Simulation summary

## defect chalcopyrite HgIn2Te4 (I-4, tetragonal)
HSE06, corrected for spin-orbit coupling results
computed direct band gap: 1.00 eV
experiment: band gap 0.86 eV (defect chalcopyrite, 298 K, structure assignment uncertain)

## Na3Sn2ClF6 (R-3c, rhombohedral)
PBEsol results
computed direct band gap: 3.36 eV

## NaIn(TeO3)2 (Pbca, orthorhombic)
r2SCAN0 results
computed direct band gap: 5.47 eV

## Cs2NaBiCl6 (Fm-3m, cubic)
MS2 results
computed direct band gap: 4.19 eV